Computed values

We ran r2SCAN molecular dynamics on the recoil ejection of HfCl2 from the surface of Cl-modified hydroxylated m-HfO$_{2}$($\bar{1}$11) (2.3 terminal + 2.3 bridging OH/nm², 3.1 OH/nm² replaced by Cl) (18.42 eV recoil along the outward surface normal applied to HfCl$_{2}$ as a unit, bridging ligands included, 5 Hf-O and 3 Cl-Hf surface bonds, Hf 1.83 Å beneath the topmost atom, 1.31 nm² supercell, T = 0 K, single MD trajectory, fragment taken as the kicked atoms with any ligands carried along, less any that detached) and found that its restoring (binding) force on the ejecting fragment at 14.8 fs is 6.70 eV/Å, its restoring (binding) force on the ejecting fragment at 29.8 fs is 6.94 eV/Å, its restoring (binding) force on the ejecting fragment at 46.3 fs is 5.25 eV/Å, its restoring (binding) force on the ejecting fragment at 65.8 fs is 4.32 eV/Å, its restoring (binding) force on the ejecting fragment at 88.3 fs is 4.53 eV/Å and its restoring (binding) force on the ejecting fragment at 116.8 fs is 3.90 eV/Å.
We ran HSE06-D3(BJ)//r2SCAN+rVV10 on the reaction O-ZnCl* + Sb(SiMe3)3 → O-Zn(Sb(SiMe3)2)* + SiMe3Cl (ligand swap with a co-reactant; following O-H* + ZnCl2 → O-ZnCl* + HCl; the grafted Zn is bonded to one O and one OH of the surface) on α-cristobalite SiO$_{2}$(101) with single silanols (one OH per surface Si) at 4.9 per nm² (periodic surface cell, 1.63 nm²) (remark: not checked against measurements; a lower path may exist) and found that its forward reaction barrier from the adsorbed state is 1.54 eV, its apparent activation energy (TS relative to the separated reactants) is -0.18 eV and its reverse barrier height with respect to the products in their adsorbed state is 1.13 eV.